Computed values

crystal & symmetry & system & theory & remark & result \\
\hline
the reaction CH3C(C)C(CH2)O* → CH3C(C)C(CH)O* + H* on Ru(0001) & - & - & harmonic transition-state theory on rev-vdW-DF2 & this method missed its lab check on barriers & log10(kf/s⁻¹) at 200 °C 6.7; log10(kf/s⁻¹) at 300 °C 7.8; log10(kf/s⁻¹) at 400 °C 8.7; base-10 logarithm of the per-site reverse rate constant in s⁻¹ at 300 °C and unit coverages 6.2 \\
single Ag atom on suspended single-layer 1T-HfS2 with one V_S in the top face & - & - & HSE06+rVV10 on r2SCAN+rVV10 geometries & not checked against measurements & energy barrier for penetration through the sheet from above, measured from the landing site 3.37 eV; activation energy for passing through the sheet from below, starting from the landing site 1.22 eV \\
aqueous cleavage of the Ge-Ge bond of GeH2(GeH3)-GeH3 (a cluster model of germanium) by HO2⁻ (keeping its O-O bond) & - & 3 further explicit waters, etchant at 1 mol/L, direct path with no adduct & r2SCAN-D4/SMD//B3LYP-D4 & this method missed its lab check; no saddle was found, so a constrained structure stands in for it; a structure keeps a stray imaginary mode & TS1 Gibbs energy minus the sum of the isolated reactant Gibbs energies (Ge-O formation, Ge-Ge scission, T = 25 °C) 98.0 kJ/mol \\
amorphous InGaZnO4 (cooled at 3 K/ps) & - & O atom (bonded to 3 In and 1 Ga; 2.52 Å from the defect) at an O vacancy holding one H (charge -1; as H on metal; the missing O was bonded to 2 In, 1 Ga and 1 Zn; nearest metals In at 1.3 Å, In at 2.1 Å, Ga at 2.3 Å, Zn at 2.7 Å and Ga at 3.4 Å) & LAK on r2SCAN geometries & such values missed their lab check; a learned potential made the glass; metals trap two of the electrons, and in HSE06 such forms are almost never as stable as charge +1 & ¹⁷O NMR quadrupolar coupling parameter C_Q -3.00 MHz \\
amorphous Si2N2O surface terminated with 1.7 NH2, 3.4 OH and 3.4 NH groups per nm² & - & reaction O-H* + SiHCl3 → O-SiHCl2* + HCl, 1.18 nm² cell & ωB97M-V//r2SCAN+rVV10 & r2SCAN+rVV10 missed its lab check on barriers; includes a surface proton's move; its edge-sharing tetrahedra may be unusually reactive; one patch of a glass that a learned potential made; the slab has a lower form & barrier height measured from the adsorbed state 0.38 eV \\
first transition state in the aqueous cleavage of the Ge-O bond of Ge(OH)2F-OSiH3 (a cluster model of SiGe's oxide) by H2O2 (keeping its O-O bond) & - & 3 further explicit waters, etchant at 1 mol/L, associative path; at this point: Ge-O forms and H transfer & ωB97M-V/SMD//B3LYP-D4 & - & Wiberg index of the scissile Ge–O bond to the leaving group 0.68; IAO atomic charge at the Ge centre 1.77 e; IAO charge q(O) of the leaving atom -0.97 e; WBI of the forming Ge–O bond 0.39 \\
polar orthorhombic (Pca21) ZrO2 with La on 6.25% of the cation sites, Y on 6.25% of the cation sites and compensating vacancies on 3.12% of the O sites & - & stress-free, one quasi-random Zr28La2Y2O62 cell & r2SCAN+rVV10 & the polar phase is strongly distorted & volumetric mass density 5.956 g/cm^3; effective polar-mode frequency 257 1/cm \\
alpha-quartz SiO2 & P3221 & Ge on Si's site next to interstitial O, charge +2, spin 1, about C1 symmetry, nucleus: O with 1 O at 1.22 Å, part of the defect and with the most spin & HSE06 & - & isotropic hyperfine interaction with the oxygen-17 nucleus -38.8 MHz; axial component of the ¹⁷O hyperfine tensor, (A∥ − A_iso)/2 56.0 MHz; ¹⁷O quadrupole coupling constant -7.95 MHz; nuclear quadrupole coupling asymmetry η 0.37; Voronoi spin population of the atom 1.176 electrons; integrated s spin density inside the atomic PAW sphere 0.016 electrons \\
interstitial In atom in amorphous hydrogenated silicon carbonitride, a-SiCN:H, containing 39 at.% H & - & charge +1, mean over cells & r2SCAN & the glass is a bond-switching model & Bader charge on the indium (In) atom before migration 0.75 e; N↑ − N↓ in the initial state of migration 0 μB; distance between In and the closest neighboring atom in the initial configuration for migration 2.50 angstrom; strain energy of the glass in the initial state of migration 0.44 eV \\
tetragonal (P42/nmc) HfO2 with Y on 6.25% of the cation sites and F on 3.12% of the anion sites & - & stress-free, one quasi-random Hf30Y2O62F2 cell & HSE06 & not checked against measurements; the tetragonal cell is distorted, and is tetragonal only on average & minimum pseudocubic lattice parameter 5.099 angstrom; bpc (apc ≤ bpc ≤ cpc) 5.100 angstrom; largest of the three pseudocubic cell lengths 5.201 angstrom \\
MoOCl4 on a TiN(111) slab whose next N layer is fully exchanged for O & - & coverage 1.08 per nm², intact & r2SCAN+rVV10 & an idealized termination; a bond of the surface opens & shortest Cl_ads–Ti_surf bond distance 2.46 angstrom; largest adsorption-induced change in Mo-Cl bond length 0.164 angstrom; largest adsorption-induced change in Mo-O bond length -0.006 angstrom \\
amorphous Si3N4 with 4.3 NH2 and 4.3 NH per 100 Å² of surface & - & reaction NH2* + Hthd → thd* + NH3 (Hthd = 2,2,6,6-tetramethyl-3,5-heptanedione (enol)), 2.33 nm² cell, gas at 10 Pa & transition-state theory on HSE06-D3(BJ)//r2SCAN+rVV10 & r2SCAN+rVV10 missed its lab check on sticking probabilities; a higher saddle may lie on the way; an upper limit; its edge-sharing tetrahedra may be unusually reactive; one patch of a glass that a learned potential made; the slab has a lower form & activation energy of the reaction from the adsorbed state, from the local Arrhenius slope at 250 °C 1.01 eV; log10(k/s⁻¹) from the adsorbed state at 250 °C 2.0; lg of the reactive collision probability at the surface at 250 °C -8.7 \\
unimolecular gas-phase decomposition of Ga(PH3) to Ga + PH3 & - & - & ωB97M-V//ωB97X-D3(BJ) & not checked against measurements & ΔE_diss(0 K) 0.14 eV \\
Zr-doped wurtzite GaN with Zr on 18.8% of cation sites and charge-compensating vacancies on 6.25% of cation sites & - & stress-free, one quasi-random Ga36Zr9N48 cell, uniform polarization reversal through the layered hexagonal structure & r2SCAN+rVV10 & not checked against measurements; includes an atom's hop to another site & polarisation switching barrier 296.2 meV per formula unit; energy of the switched state relative to the initial state, with the dopant sites unchanged 4.5 meV per formula unit; half of the polarisation reversal 2P_s along the c-axis 122.6 μC/cm² \\
gas-phase reaction AsCl2(SMe) → AsCl2 + SMe & - & - & r2SCAN-D4//PBE0-D3(BJ) & not checked against measurements & bond strength as the dissociation enthalpy at T = 298 K 234.2 kJ/mol \\
W (110), bare & - & reaction Mo(MeCp)(CO)2(NO) → Mo(MeCp)(CO)(NO)* + CO* (Mo(MeCp)(CO)2(NO) = dicarbonyl(methylcyclopentadienyl)(nitrosyl)molybdenum) at a full inhibitor layer of (dimethylamino)trimethylsilane (bound by SiMe3(NMe2) → SiC5H14N* + ½ H2; 2.0 per nm²), 1.48 nm² cell, gas at 10 Pa & transition-state theory on rev-vdW-DF2//r2SCAN+rVV10 & not checked against measurements; from a constrained structure, not a true saddle; other bonds change too; the inhibitors move aside, over an unknown barrier; the top may be a constrained point on the way into the layer; with estimated vibrations & log10 of the net rate per site in s⁻¹ at 150 °C, ignoring competing reactions -5.7; log10 of the net rate per site in s⁻¹ at 250 °C, ignoring competing reactions -5.0; log10 of the net rate per site in s⁻¹ at 350 °C, ignoring competing reactions -4.5 \\
Ge-Si bond-breaking step in wet etching of SiGe (modeled by the Ge(SiH3)F2-SiH3 cluster) by liquid water & - & 3 further explicit waters, in pure water, direct path with no adduct & r2SCAN-D4/SMD//B3LYP-D4 & this method missed its lab check & Gibbs free energy of the reactant complex relative to the separated reactants at 25 °C 14.9 kJ/mol; G_rel(TS1) for Ge-O formation, Ge-Si scission and H transfer (T = 25 °C, separated reactants = 0) 149.7 kJ/mol; ΔG of the intermediate vs. separated reactants (bond broken, new group bound to the center, 25 °C) 143.2 kJ/mol; ΔG(separated reactants → TS2) at 25 °C with 2 H transfers in TS2 143.5 kJ/mol; relative free energy of the product complex (PC) at 25 °C, with the sum of the isolated reactants set to zero -11.1 kJ/mol \\
B1 titanium carbide & - & - & r2SCAN + Boltzmann transport & this method missed its lab check & EMFP at 295 K (ρλ product / phonon-limited resistivity) 20.3 nm; current-weighted electron mean free path at 295 K 23.5 nm \\
gaseous RhCl(PF3)2 & - & 10 Pa in 100 Pa of N2 & ωB97M-V//PBE0-D3(BJ) & not checked against measurements & base-10 logarithm of the equilibrium fraction of formula units that are monomeric at 100 °C -9.6; base-10 logarithm of the equilibrium fraction of formula units that are monomeric at 200 °C -6.0; base-10 logarithm of the equilibrium fraction of formula units that are monomeric at 300 °C -3.8; base-10 logarithm of the equilibrium fraction of formula units that are monomeric at 400 °C -2.2 \\
baddeleyite-type hafnium oxide & - & V_O–La_Hf center, charge +1, on the O site with 3 Hf at 2.04 to 2.14 Å & r2SCAN & such values missed their lab check & initial-state ΔBE(O 1s) vs. defect-free crystal (single atom at r = 4.7 Å from defect center) 0.41 eV; initial-state ΔBE(O 1s) vs. defect-free crystal (single atom at r = 5.0 Å from defect center) 0.72 eV \\
two-atom system of uncharged K and Pb in free space & - & lowest electronic state found & scalar-relativistic r2SCAN & - & energy of the next electron configuration found above the lowest at 0.35 Å separation 0.62 eV; energy of the next electron configuration found above the lowest at 0.45 Å separation 0.72 eV; energy of the next electron configuration found above the lowest at 0.5 Å separation 0.02 eV; energy of the next electron configuration found above the lowest at 0.6 Å separation 0.31 eV; energy of the next electron configuration found above the lowest at 0.7 Å separation 0.41 eV; energy of the next electron configuration found above the lowest at 0.8 Å separation 0.39 eV \\
hydroxylated anatase TiO2(001) with 4.7 terminal OH/nm² & - & reaction O-Ti(OiPr)3* + H2O → O-Ti(OH)(OiPr)2* + iPrOH (co-reactant's ligand exchange; following O-H* + Ti(OiPr)4 → O-Ti(OiPr)3* + iPrOH; the grafted Ti is bonded to one O and one OH of the surface), 1.28 nm² cell & RPBE//r2SCAN+rVV10 & r2SCAN+rVV10 missed its lab check on barriers; a higher saddle may lie on the way; a lower path may exist; other bonds change too; the saddle covers only a later part of the step & ΔE‡ (from the adsorbed state) 0.45 eV; transition-state energy relative to the separated reactants 0.19 eV; energy barrier of the reverse surface reaction, from adsorbed products 0.10 eV; overall activation energy, largest rise from any state to a later one, with desorption included 0.45 eV \\
Si(111), with one H on each top Si atom & - & band of the bend of SiH bonded to three Si (6 modes per cell) at the reacting site after the step Si-H* + MoO2Cl2 → Si-MoO2Cl* + HCl, 1.2 nm² cell & PBEsol & the product may have lower forms & intensity-weighted mean harmonic frequency 591 1/cm \\
(Mg, Hf)-codoped w-Al0.75Sc0.25N with Mg on 2.08% and Hf on 2.08% of cation sites & - & stress-free, one quasi-random Al34Sc12HfMgN48 cell & r2SCAN+rVV10 & - & mean Born effective charge of hafnium at right angles to the c axis 3.71 e; average Born effective charge of Hf along the c axis 4.24 e; mean Born effective charge of nitrogen at right angles to the c axis -2.71 e; average Born effective charge of N along the c axis -2.87 e \\
amorphous 1:4:1 indium-gallium-zinc oxide & - & Ga atom (bonded to 4 O at 1.82 to 1.86 Å), defect-free, quenched sample 1 & r2SCAN & such values missed their lab check; a learned potential made the glass & quadrupole interaction constant C_Q of the ⁷¹Ga nucleus 9.2 MHz; asymmetry parameter of the nuclear quadrupole interaction 0.35 \\
perovskite compound LaScO3 & - & (001) film at -3% biaxial strain, space group P21/m, pseudocubic axes a ≤ b & PBEsol on r2SCAN+rVV10 geometries & not checked against measurements & site-averaged aa component of the La Born effective charge tensor 4.28 e; mean Born charge of lanthanum in the b direction 3.98 e; average dynamical effective charge of lanthanum in the c direction 4.40 e; site-averaged aa component of the Sc Born effective charge tensor 4.18 e; mean Born charge of scandium in the b direction 4.12 e; average dynamical effective charge of scandium in the c direction 3.89 e \\
loss of one H atom from adsorbed CH3N(C)CH3 to the Rh(111) surface, leaving CH3N(C)CH2* and H* & - & - & r2SCAN+rVV10//rev-vdW-DF2 & the same calculation in rev-vdW-DF2 missed its lab check; the slab's lower magnetic state isn't used & Ea from the adsorbed reactant 1.16 eV \\
gaseous MoCl(OEt) & - & name: chloro(ethoxo)molybdenum & ωB97M-V//ωB97X-D3(BJ) & - & ΔE for cation relaxation from the neutral equilibrium structure -0.47 eV; negative-ion energy change on relaxing from the neutral's geometry -0.46 eV \\
free-standing ML β-ZrNCl containing one Nb_Zr point defect & - & - & dielectric-dependent range-separated hybrid r2SCAN & a shallow level, mostly set by the cell's size; depends on the cell's size; such values missed their lab check & donor level (1+/0) above Ev 3.03 eV; donor level (1+/0) below Ec 0.85 eV; charge-state transition energy E(+1/0) on the absolute vacuum scale -4.94 eV \\
Si–Si bond scission by HF2⁻ in water for the silicon model cluster Si(SiH3)2(OH)–SiH3 & - & 2 further explicit waters, etchant at 1 mol/L, associative path & ωB97M-V/SMD//B3LYP-D4 & this method missed its lab check; in ωB97M-V/SMD it lies below a neighboring minimum, so is no barrier from that side & G(TS3, H transfer) − G(isolated reactants) at 25 °C 61.9 kJ/mol \\
AlH(CH3)(ads) → AlH(ads) + CH3(ads) on mixed-terminated (Al/Rh) RhAl(110) & - & - & RPBE//rev-vdW-DF2 & this method puts whole depositions too far uphill; a bond is so stretched that an adsorbate may be little more than its pieces & reaction energy for separately adsorbed reactants and products 1.11 eV \\
4H-SiC(0001), with one H on each top Si atom, after replacing 9.2 H per nm² by F & - & reaction H(surface) + 1/2 F2(g) → F(surface) + 1/2 H2(g), 0.98 nm² cell & RPBE//r2SCAN+rVV10 & r2SCAN+rVV10 missed its lab check on metals; a rebuilt layer, which a real surface needn't reach; on the hexagonally stacked one of this polytype's two terraces & average reaction energy from zero to this coverage -3.78 eV \\